Calculated properties

## tetragonal ZrOS (P4/nmm, No. 129), -1.5% equibiaxial strain in (001)
GGA-PBE results
remark: doubtful
static εr: 22.0

## rhombohedral Al4C3 (R-3m), +1.5% biaxial strain in the (11-20) plane
GGA-PBEsol results
static εr: 18.0

## B1 CaSe
GGA-PBEsol results
static εr: 12.0
experimental value: static permittivity = 7.8

## AlN, +2.25% shear, axes [0001] and [1-100]
GGA-PBEsol results
static εr: 8.6
experimental value: unstrained AlN (hexagonal, P63mc): static permittivity = 8.5